Calculated properties

amorphous O$_{0.7143}$Ta$_{0.2857}$, Si atom occupying an O site ($\mathrm{Si_{O}}$) by hybrid DFT (HSE06) (remark: this method missed its lab check; a learned potential made the glass; only 2 of 6 sites gave a value) -> trap level σ over sites (vertical transition +1 → 0, energies from E$_{v}$) 0.18 eV
amorphous Hf$_{0.73}$Lu$_{0.27}$O$_{1.865}$ by r2SCAN+rVV10 (remark: a learned potential made the glass) -> density 9.273 g/cm3, Young's modulus of elasticity 138.196 GPa, mean cation coordination number 6.268, mean bond length ⟨d⟩ 2.137 angstrom, energy of formation ΔE$_{f}$ -3.740 eV atom⁻¹